Computed values

We ran rev-vdW-DF2 on the band of the in-plane vibration of H bonded to three Mo (the lower in wavenumber of 2 such; one mode per cell) at the reacting site after the step NH3 → NH2* + H* (NH3 dissociates at a bond to H) on O/Mo(110) (2×1), 0.5 ML in threefold hollow sites (cell covering 1.1 square nanometres) (remark: such values missed their lab check in r2SCAN+rVV10; the product may have lower forms) and found that its harmonic wavenumber is 701 cm-1. We ran r²SCAN+rVV10 on the band of the C-O stretch of O bonded to C and Hf (mixed with the rock of CH3 bonded to C; the lower in wavenumber of 2 such; 2 modes per cell) at the reacting site after the step O-H* + Hf(OiPr)4 → O-Hf(OiPr)3* + iPrOH on low-cristobalite SiO₂(101) (single-silanol coverage: 4.9 nm⁻²) (cell covering 1.6 square nanometres) (remark: such values missed their lab check in r2SCAN+rVV10; the product may have lower forms) and found that its harmonic wavenumber (intensity-weighted mean) is 1003 cm-1. We ran r²SCAN+rVV10 on the band of the rock of CH3 bonded to N (mixed with the N-C stretch of CH2 bonded to C and N; N-C stretch of CH3 bonded to N; the 2nd highest in wavenumber of 3 such; 6 modes per cell) at the reacting site after the step Hf(NEtMe)4 → Hf(NEtMe)3* + NEtMe* on bare (0001)-oriented β-Si₃N₄ surface (cell covering 1.5 square nanometres) (remark: such values missed their lab check in r2SCAN+rVV10; the product may have lower forms) and found that its harmonic wavenumber (intensity-weighted mean) is 1153 cm-1. When the band of the bend of OH bonded to three Ru (mixed with the antisymmetric Ru-O stretch of OH bonded to three Ru; 2 modes per cell) at the reacting site after the step H2O → OH* + H* (H2O dissociates at a bond to H) on clean (0001) surface of ruthenium (cell covering 1.0 square nanometres) is calculated with r²SCAN+rVV10 (remark: such values missed their lab check in r2SCAN+rVV10; the product may have lower forms), the harmonic wavenumber (intensity-weighted mean) is 467 cm-1 and the harmonic wavenumber with D in place of H is 378 cm-1. We ran rev-vdW-DF2 on the band of the Si-Cl stretch of Cl bonded to Si (one mode per cell) at the reacting site before the step Cl* + H* → HCl(g) (at the two atoms of one dimer (Si-Cl and Si-H)) on otherwise clean Si0.75Ge0.25(001)-2×1 (cell covering 2.4 square nanometres) and found that its harmonic wavenumber is 492 cm-1. We ran rev-vdW-DF2 on the band of the rock of CH3 bonded to N (mixed with the antisymmetric deformation of CH3 bonded to N; the highest in wavenumber of 4 such; 3 modes per cell) at the reacting site after the step Hf(NMe2)4 → Hf(NMe2)3* + NMe2* on clean (111) surface of iridium (cell covering 1.0 square nanometres) (remark: such values missed their lab check in r2SCAN+rVV10; the product may have lower forms) and found that its harmonic wavenumber (intensity-weighted mean) is 1229 cm-1. When the band of the antisymmetric Ga-N stretch of N bonded to three Ga and Hf (the 2nd highest in wavenumber of 3 such; 2 modes per cell) at the reacting site after the step Hf(NMe2)4 → Hf(NMe2)3* + NMe2* on clean GaN(101̄0) slab (cell covering 1.0 square nanometres) is calculated with r²SCAN+rVV10 (remark: the product may have lower forms), the harmonic wavenumber (intensity-weighted mean) is 608 cm-1 and the harmonic wavenumber with D in place of H is 607 cm-1. We ran rev-vdW-DF2 on the band of the bend of OH bonded to two Al (mixed with the Mo-O stretch of O bonded to Al and Mo; the 2nd highest in wavenumber of 4 such; one mode per cell) at the reacting site after the step O-H* + MoCl5 → O-MoCl4* + HCl on (0001)-oriented α-Al₂O₃ with a hydroxylated surface (15.3 bridging OH sites/nm²) (cell covering 1.4 square nanometres) (remark: such values missed their lab check in r2SCAN+rVV10; the product may have lower forms) and found that its harmonic wavenumber is 902 cm-1. We ran rev-vdW-DF2 on the band of the antisymmetric Mo-O stretch of O bonded to Ga and Mo (one mode per cell) at the reacting site after the step MoO2Cl2 → MoO2Cl* + Cl* on clean GaAs(110) slab (cell covering 1.4 square nanometres) (remark: the product may have lower forms) and found that its harmonic wavenumber is 816 cm-1. We ran r²SCAN on C on O's site next to La on Zr's site in HfZrO4 [Pc] (polar orthorhombic phase, Hf and Zr in alternate (001) planes, charge +1, at a 4-fold site of O, C1 symmetry, local vibrational mode: the only one) (remark: its lab check passed, but had no case like this; the structure may be metastable in r2SCAN) and found that its harmonic wavenumber is 871 cm-1 and its harmonic wavenumber (¹³C in place of ¹²C at the defect's C) is 849 cm-1. When the band of the free S-H stretch of hydrogen-bonded SH2 bonded to Zn (one mode per cell) at the reacting site before the step S-H* + HfCl4 → S-HfCl3* + HCl on zinc-blende ZnS(110), with one H2S for each top Zn, a third of them split into SH and H (1.2 nm² cell) is calculated with PBEsol, the harmonic wavenumber is 2574 cm-1. When the Oᵢ-Al_{Si} associate in 4H-SiC (4H polytype, charge +1, Cs symmetry, local vibrational mode: the highest of 4, mainly a stretch of C-O) is calculated with HSE06 at r²SCAN's lattice, the harmonic wavenumber is 1346 cm-1. When the Hᵢ-S_{P} associate in GaP (charge 0, C3v symmetry, local vibrational mode: the 2nd highest of 3 found about its light atoms, a bend or wag of H across its bond to Ga, 2-fold degenerate) is calculated with RPBE at r²SCAN's lattice, the harmonic wavenumber (64-site cell, one k-point) is 780 cm-1. We ran rev-vdW-DF2 on the band of the bend of OH bonded to three Y (the lower in wavenumber of 2 such; 2 modes per cell) at the reacting site before the step O-H* + MoO2Cl2 → O-MoO2Cl* + HCl on hydroxylated (111) facet of bixbyite-structured Y₂O₃ with 3.1 bridged OH groups/nm² (cell covering 1.9 square nanometres) (remark: such values missed their lab check in r2SCAN+rVV10) and found that its harmonic wavenumber (intensity-weighted mean) is 510 cm-1. We ran PBEsol on the band of the bend of OH bonded to Ga and In (mixed with the Ga-O stretch of OH bonded to Ga and In; the lower in wavenumber of 2 such; one mode per cell) at the reacting site after the step O-MoO2Cl* + H2O → O-MoO2(OH)* + HCl (earlier: MoO2Cl2 binds at O-H and loses Cl as HCl) on a-InGaZnO₄ (6.9 OH/nm²) (cell covering 1.2 square nanometres) (remark: such values missed their lab check in r2SCAN+rVV10; one small patch, and a learned potential made the glass; the product may have lower forms) and found that its harmonic wavenumber is 612 cm-1. When the band of the antisymmetric deformation of CH3 bonded to S (2 modes per cell) at the reacting site after the step OH* + MeSO3H → O3SMe* + H2O on hydroxylated m-HfO₂(1̄11) with 2.3 terminal and 2.3 bridging OH groups per nm² (cell covering 1.3 square nanometres) is calculated with rev-vdW-DF2 (remark: such values missed their lab check in r2SCAN+rVV10; the product may have lower forms), the harmonic wavenumber (intensity-weighted mean) is 1402 cm-1. We ran HSE06 on the Re_{W}-P_{Se} associate in 2H-WSe₂ [P6₃/mmc] (2H polytype, at the measured lattice, charge 0, Cs symmetry, local vibrational mode: the 3rd highest of 3) and found that its harmonic wavenumber is 339 cm-1. When the band of the Ge-H stretch of GeH bonded to Ge and two Si (one mode per cell) at the reacting site after the step AsH3(g) → AsH2* + H* (at two bonded surface atoms (bare Ge and bare Ge)) on otherwise H-covered Si(110) (1.3 nm² cell) is calculated with PBEsol (remark: the product may have lower forms), the harmonic wavenumber is 1997 cm-1. We ran r²SCAN+rVV10 on the band of the Mo-O stretch of O bonded to Mo and Ti (the higher in wavenumber of 2 such; one mode per cell) at the reacting site after the step MoO2Cl2 → MoO2Cl* + Cl* on bare TiN(100) (1.2 nm² cell) (remark: such values missed their lab check in r2SCAN+rVV10; the product may have lower forms) and found that its harmonic wavenumber is 809 cm-1. We ran PBEsol at r²SCAN's lattice on the Zn_{Sn}-N_{O} associate in rutile SnO₂ [P4₂/mnm] (charge +3, C1 symmetry, local vibrational mode: the 3rd highest of 3) (remark: its lab check passed, but had no case like this; may lie within the host's longitudinal optical band) and found that its harmonic wavenumber is 793 cm-1. We ran rev-vdW-DF2 on the band of the up-and-down vibration of H bonded to three Rh (mixed with the in-plane vibration of H bonded to three Rh; 3 modes per cell) at the reacting site before the step SiH3* → SiH2* + H* (earlier: SiH4 dissociates at its bond to H) on clean (111) surface of rhodium (cell covering 1.0 square nanometres) (remark: such values missed their lab check in r2SCAN+rVV10; two H had left the Si atom beforehand, which the equation doesn't show) and found that its harmonic wavenumber (intensity-weighted mean) is 1203 cm-1. We ran r²SCAN+rVV10 on the band of the symmetric C-H stretch of CH3 bonded to N (2 modes per cell) at the reacting site after the step SiMe3(NMe2) → SiMe3* + NMe2* on bare β-Ga2O3(010) (1.4 nm² cell) (remark: such values missed their lab check in r2SCAN+rVV10; the product may have lower forms) and found that its harmonic wavenumber (intensity-weighted mean) is 2994 cm-1, its anharmonic wavenumber (Morse estimate) is 2864 cm-1 and its harmonic wavenumber with D in place of H is 2151 cm-1. When the band of the rock of CH3 bonded to N (mixed with the rock of CH3 bonded to C; the lower in wavenumber of 2 such; 4 modes per cell) at the reacting site after the step Hf(NEtMe)4 → Hf(NEtMe)3* + NEtMe* on bare Ge(100), with buckled dimers (p(2×2)) (1.3 nm² cell) is calculated with r²SCAN+rVV10 (remark: the product may have lower forms), the harmonic wavenumber (intensity-weighted mean) is 1121 cm-1 and the harmonic wavenumber with D in place of H is 876 cm-1. When the V_{Sc}-N_{O} associate in C-type Sc₂O₃ (charge +4, C1 symmetry, local vibrational mode: the 3rd highest of 5 found about its light atoms, mostly of atoms other than the defect's N) is calculated with r²SCAN (remark: its lab check passed, but had no case like this), the harmonic wavenumber is 1071 cm-1 and the harmonic wavenumber (¹⁵N in place of ¹⁴N at the defect's N) is 1069 cm-1.